Task: estimate the HSE06 on r²SCAN geometries result for an O atom (bonded to 4 Zn; 3.96 Å from the defect) at an O vacancy (charge 0; the missing O was bonded to 2 Ga and 1 Zn; nearest metals Ga at 1.3 Å, Ga at 1.5 Å, Zn at 2.6 Å, Zn at 3.1 Å and Zn at 3.1 Å) in non-crystalline Ga-Zn oxide of metal composition Ga:Zn = 1:5 (remark: such values missed their lab check; a learned potential made the glass).
Answer: nuclear quadrupole coupling constant C_Q of ¹⁷O 1.32 MHz

Task: estimate the HSE06 on r²SCAN geometries result for an O atom (bonded to 2 In and 2 Ga; 3.33 Å from the defect) at an O vacancy with one H 6.0 Å away (charge -1; as H on metal; the missing O was bonded to 1 In and 2 Ga; the metals nearest to the vacant site are In at 2.0 Å, Zn at 2.3 Å, Ga at 2.5 Å, Ga at 3.0 Å and In at 3.1 Å) in amorphous multicomponent oxide with In, Ga and Zn cations in a mole ratio of 2:3:1 (remark: such values missed their lab check; a learned potential made the glass; it may ionize in a larger cell; metals trap two of the electrons, and in HSE06 such forms are almost never as stable as charge +1; the sign means little, as η is near 1).
Answer: nuclear quadrupole coupling constant C_Q of ¹⁷O -3.40 MHz

Q: What does LAK on r²SCAN geometries give for an O atom (bonded to 1 In and 3 Zn; 2.82 Å from the defect) at interstitial H (charge +1; as a hydroxyl; nearest metals Zn at 2.4 Å, Zn at 2.4 Å, Zn at 2.6 Å, Ga at 2.8 Å and Zn at 2.8 Å) in amorphous multicomponent oxide with In, Ga and Zn cations in a mole ratio of 1:3:6 (remark: such values missed their lab check; a learned potential made the glass; includes a lasting rearrangement of the glass)?
A: The nuclear quadrupole coupling constant C_Q of ¹⁷O is -2.23 MHz.

Task: estimate the HSE06 on r²SCAN geometries result for an O atom (bonded to 4 Zn; 2.96 Å from the defect) at interstitial H (charge -1; as H on metal; nearest metals Zn at 1.6 Å, Zn at 1.8 Å, Ga at 3.2 Å, Ga at 3.4 Å and Zn at 3.5 Å) in non-crystalline Ga-Zn oxide of metal composition Ga:Zn = 1:2 (remark: such values missed their lab check; a learned potential made the glass; usually not the lowest form at this charge; includes a lasting rearrangement of the glass).
Answer: nuclear quadrupole coupling constant C_Q of ¹⁷O -1.82 MHz

Task: estimate the HSE06 on r²SCAN geometries result for an O atom (bonded to 3 In; 3.57 Å from the defect) at interstitial H (charge +1; as a hydroxyl; nearest metals In at 2.6 Å, In at 2.7 Å, In at 3.1 Å, In at 3.3 Å and In at 3.4 Å) in a-In2O3 (remark: such values missed their lab check; a learned potential made the glass; includes a lasting rearrangement of the glass).
Answer: nuclear quadrupole coupling constant C_Q of ¹⁷O -3.68 MHz

Q: What does DFT-r2SCAN give for an O atom (bonded to 3 In at 2.04 to 2.12 Å) in non-crystalline In-Zn oxide of metal composition In:Zn = 5:1 (quenched sample no. 3, free of defects) (remark: such values missed their lab check; a learned potential made the glass)?
A: The nuclear quadrupole coupling constant C_Q of ¹⁷O is 4.70 MHz and the η (EFG) is 0.44.

Q: What does HSE06 on r²SCAN geometries give for an O atom (bonded to 2 In and 1 Ga; 2.87 Å from the defect) at an O vacancy holding one H (charge -1; as H on metal; the missing O was bonded to 1 In and 2 Ga; nearest metals Ga at 1.8 Å, In at 2.4 Å, Ga at 2.8 Å, In at 3.4 Å and Ga at 3.5 Å) in amorphous multicomponent oxide with In, Ga and Zn cations in a mole ratio of 3:2:1 (remark: such values missed their lab check; a learned potential made the glass; it may ionize in a larger cell; metals trap two of the electrons, and in HSE06 such forms are almost never as stable as charge +1)?
A: The nuclear quadrupole coupling constant C_Q of ¹⁷O is 5.96 MHz.

Task: estimate the DFT-r2SCAN result for an O atom (bonded to 1 In and 2 Ga at 1.89 to 2.11 Å) in non-crystalline In-Ga oxide of metal composition In:Ga = 2:1 (quenched sample no. 8, free of defects) (remark: such values missed their lab check; a learned potential made the glass).
Answer: nuclear quadrupole coupling constant C_Q of ¹⁷O 4.56 MHz and η (EFG) 0.39

Q: What does DFT-r2SCAN give for an O atom (bonded to 3 In; to 4 In without the defect; 1.77 Å from the defect) at an O vacancy (charge +2; the missing O was bonded to 2 In and 1 Ga; nearest metals Ga at 2.1 Å, In at 2.4 Å, In at 2.4 Å, Zn at 2.9 Å and In at 3.5 Å) in amorphous multicomponent oxide with In, Ga and Zn cations in a mole ratio of 10:1:1 (remark: such values missed their lab check; a learned potential made the glass)?
A: The nuclear quadrupole coupling constant C_Q of ¹⁷O is 4.18 MHz and the η (EFG) is 0.35.

Q: What does DFT-r2SCAN give for an O atom (bonded to 1 Ga and 3 Zn; 3.50 Å from the defect) at interstitial H (charge -1; as a hydroxyl; nearest metals Zn at 2.3 Å, Zn at 2.5 Å, Zn at 2.6 Å, Zn at 2.6 Å and Ga at 2.8 Å) in non-crystalline Ga-Zn oxide of metal composition Ga:Zn = 1:1 (remark: such values missed their lab check; a learned potential made the glass; metals trap two of the electrons)?
A: The nuclear quadrupole coupling constant C_Q of ¹⁷O is 1.14 MHz and the η (EFG) is 0.50.

Task: estimate the DFT-r2SCAN result for an O atom (bonded to 2 Ga and 1 Zn; 3.35 Å from the defect) at an O vacancy (charge 0; the missing O was bonded to 2 In, 1 Ga and 1 Zn; nearest metals In at 1.7 Å, Zn at 1.9 Å, Ga at 2.1 Å, In at 2.7 Å and Zn at 3.7 Å) in amorphous multicomponent oxide with In, Ga and Zn cations in a mole ratio of 2:1:3 (remark: such values missed their lab check; a learned potential made the glass).
Answer: nuclear quadrupole coupling constant C_Q of ¹⁷O 5.86 MHz and η (EFG) 0.36

Task: estimate the LAK on r²SCAN geometries result for an O atom (of a hydroxyl; neighbours Ga at 1.96 Å (which has 5 O), In at 2.13 Å (6 O); H at 0.989 Å; 0.99 Å from the defect) at interstitial H (charge +1; as a hydroxyl; nearest metals Ga at 2.5 Å, Ga at 2.6 Å, In at 2.7 Å, Ga at 3.2 Å and Ga at 3.4 Å) in non-crystalline In-Ga oxide of metal composition In:Ga = 1:5 (remark: such values missed their lab check; a learned potential made the glass; includes a lasting rearrangement of the glass).
Answer: nuclear quadrupole coupling constant C_Q of ¹⁷O 6.71 MHz and η (EFG) 0.73

Q: What does LAK on r²SCAN geometries give for an O atom (bonded to 4 In; 3.66 Å from the defect) at an O vacancy holding one H (charge -1; as H on metal; the missing O was bonded to 4 In; nearest metals In at 1.9 Å, In at 1.9 Å, In at 2.2 Å, In at 2.7 Å and In at 3.9 Å) in amorphous In-Ga-Zn oxide (In:Ga:Zn = 4:1:1) (remark: such values missed their lab check; a learned potential made the glass; it may ionize in a larger cell; metals trap two of the electrons, and in HSE06 such forms are almost never as stable as charge +1; the sign means little, as η is near 1)?
A: The nuclear quadrupole coupling constant C_Q of ¹⁷O is -1.62 MHz.

Q: What does DFT-r2SCAN give for an O atom (bonded to 2 Ga and 1 Zn; 2.65 Å from the defect) at interstitial H (charge +1; as a hydroxyl; nearest metals Ga at 2.5 Å, Ga at 2.5 Å, Ga at 2.8 Å, Zn at 3.1 Å and Zn at 3.3 Å) in non-crystalline Ga-Zn oxide of metal composition Ga:Zn = 5:1 (remark: such values missed their lab check; a learned potential made the glass)?
A: The nuclear quadrupole coupling constant C_Q of ¹⁷O is 4.17 MHz and the η (EFG) is 0.58.

Q: What does DFT-r2SCAN give for an O atom (bonded to 1 In and 3 Zn at 1.93 to 2.20 Å) in amorphous multicomponent oxide with In, Ga and Zn cations in a mole ratio of 5:1:6 (quenched sample no. 7, free of defects) (remark: such values missed their lab check; a learned potential made the glass)?
A: The nuclear quadrupole coupling constant C_Q of ¹⁷O is 2.33 MHz and the η (EFG) is 0.69.

Q: What does LAK on r²SCAN geometries give for an O atom (bonded to 3 In and 1 Ga; 3.03 Å from the defect) at an O vacancy (charge 0; the missing O was bonded to 4 In; nearest metals In at 1.5 Å, In at 2.2 Å, In at 2.2 Å, In at 2.5 Å and In at 3.7 Å) in non-crystalline In-Ga oxide of metal composition In:Ga = 3:1 (remark: such values missed their lab check; a learned potential made the glass)?
A: The nuclear quadrupole coupling constant C_Q of ¹⁷O is -2.89 MHz.

Q: What does DFT-r2SCAN give for an O atom (bonded to 3 In at 2.09 to 2.12 Å) in non-crystalline In-Zn oxide of metal composition In:Zn = 2:1 (quenched sample no. 7, free of defects) (remark: such values missed their lab check; a learned potential made the glass)?
A: The nuclear quadrupole coupling constant C_Q of ¹⁷O is 5.69 MHz and the η (EFG) is 0.46.

Q: What does HSE06 on r²SCAN geometries give for an O atom (bonded to 3 In and 1 Zn; 3.27 Å from the defect) at an O vacancy holding one H (charge -1; as H on metal; the missing O was bonded to 4 In; nearest metals In at 1.7 Å, In at 1.8 Å, In at 2.2 Å, In at 2.4 Å and Zn at 3.2 Å) in amorphous In-Ga-Zn oxide (In:Ga:Zn = 5:1:3) (remark: such values missed their lab check; a learned potential made the glass; it may ionize in a larger cell; metals trap two of the electrons, and in HSE06 such forms are almost never as stable as charge +1)?
A: The nuclear quadrupole coupling constant C_Q of ¹⁷O is 1.78 MHz.

Q: What does LAK on r²SCAN geometries give for an O atom (bonded to 3 Ga; 3.02 Å from the defect) at interstitial H (charge -1; as H on metal; nearest metals Ga at 1.6 Å, Ga at 1.8 Å, Ga at 3.3 Å, Ga at 3.3 Å and Ga at 3.4 Å) in a-Ga2O3 (remark: such values missed their lab check; a learned potential made the glass; usually not the lowest form at this charge)?
A: The nuclear quadrupole coupling constant C_Q of ¹⁷O is 5.33 MHz.

Task: estimate the DFT-r2SCAN result for an O atom (bonded to 1 In and 3 Ga; 4.00 Å from the defect) at interstitial H (charge -1; as H on metal; nearest metals Zn at 1.6 Å, Zn at 1.8 Å, Zn at 2.9 Å, In at 3.3 Å and Ga at 3.5 Å) in amorphous In-Ga-Zn oxide (In:Ga:Zn = 1:2:1) (remark: such values missed their lab check; a learned potential made the glass; usually not the lowest form at this charge; includes a lasting rearrangement of the glass).
Answer: nuclear quadrupole coupling constant C_Q of ¹⁷O 4.09 MHz and η (EFG) 0.50

Task: estimate the LAK on r²SCAN geometries result for an O atom (bonded to 1 In and 2 Ga; 2.76 Å from the defect) at interstitial H (charge -1; as H on metal; nearest metals Ga at 1.7 Å, In at 1.9 Å, Ga at 3.0 Å, Ga at 3.3 Å and In at 3.3 Å) in non-crystalline In-Ga oxide of metal composition In:Ga = 1:2 (remark: such values missed their lab check; a learned potential made the glass; usually not the lowest form at this charge).
Answer: nuclear quadrupole coupling constant C_Q of ¹⁷O 4.67 MHz

Q: What does DFT-r2SCAN give for an O atom (bonded to 4 Ga at 1.85 to 2.26 Å) in amorphous multicomponent oxide with In, Ga and Zn cations in a mole ratio of 1:4:1 (quenched sample no. 4, free of defects) (remark: such values missed their lab check; a learned potential made the glass)?
A: The nuclear quadrupole coupling constant C_Q of ¹⁷O is 2.98 MHz and the η (EFG) is 0.83.

Q: What does DFT-r2SCAN give for an O atom (bonded to 1 In and 3 Zn at 1.97 to 2.16 Å) (the lower in coupling of 2 such) in amorphous In-Zn oxide (In:Zn = 1:2) (defect-free, quenched sample 4) (remark: such values missed their lab check; a learned potential made the glass)?
A: The nuclear quadrupole coupling constant C_Q of ¹⁷O is -2.55 MHz and the η (EFG) is 0.82.

Q: What does LAK on r²SCAN geometries give for an O atom (bonded to 2 In and 2 Zn; 3.96 Å from the defect) at interstitial H (charge -1; as H on metal; nearest metals Zn at 1.6 Å, In at 1.9 Å, Ga at 2.5 Å, Ga at 3.0 Å and Ga at 3.4 Å) in amorphous multicomponent oxide with In, Ga and Zn cations in a mole ratio of 1:1:2 (remark: such values missed their lab check; a learned potential made the glass; usually not the lowest form at this charge; includes a lasting rearrangement of the glass)?
A: The nuclear quadrupole coupling constant C_Q of ¹⁷O is -2.20 MHz.

Q: What does HSE06 on r²SCAN geometries give for an O atom (bonded to 2 Ga and 1 Zn; 2.87 Å from the defect) at an O vacancy with one H 2.5 Å away (charge -1; as H on metal; the missing O was bonded to 2 Ga and 2 Zn; the metals nearest to the vacant site are Zn at 1.6 Å, Ga at 2.1 Å, Ga at 2.2 Å, Zn at 2.4 Å and Ga at 3.6 Å) in non-crystalline Ga-Zn oxide of metal composition Ga:Zn = 2:1 (remark: such values missed their lab check; a learned potential made the glass; metals trap two of the electrons)?
A: The nuclear quadrupole coupling constant C_Q of ¹⁷O is 4.25 MHz.

Task: estimate the HSE06 on r²SCAN geometries result for an O atom (bonded to 2 In and 2 Ga at 1.94 to 2.24 Å) in amorphous In-Ga-Zn oxide (In:Ga:Zn = 3:1:1) (defect-free, quenched sample 7) (remark: such values missed their lab check; a learned potential made the glass).
Answer: nuclear quadrupole coupling constant C_Q of ¹⁷O 1.85 MHz

Task: estimate the DFT-r2SCAN result for an O atom (bonded to 1 In and 2 Ga; 2.60 Å from the defect) at an O vacancy holding two H (charge 0; as two H on metals; the missing O was bonded to 2 In and 1 Ga; nearest metals Ga at 1.7 Å, In at 2.2 Å, In at 2.2 Å, In at 3.6 Å and Ga at 3.7 Å) in non-crystalline In-Ga oxide of metal composition In:Ga = 1:1 (remark: such values missed their lab check; a learned potential made the glass).
Answer: nuclear quadrupole coupling constant C_Q of ¹⁷O 5.60 MHz and η (EFG) 0.51

Task: estimate the LAK on r²SCAN geometries result for an O atom (bonded to 2 In and 2 Zn; 3.73 Å from the defect) at an O vacancy with one H 2.2 Å away (charge -1; as H on metal; the missing O was bonded to 2 Ga and 1 Zn; the metals nearest to the vacant site are Ga at 1.6 Å, Ga at 1.6 Å, Zn at 2.1 Å, Ga at 3.2 Å and Zn at 3.4 Å) in amorphous InGaZnO4 (cooled at 3 K/ps) (remark: such values missed their lab check; a learned potential made the glass; metals trap two of the electrons, and in HSE06 such forms are almost never as stable as charge +1).
Answer: nuclear quadrupole coupling constant C_Q of ¹⁷O -1.45 MHz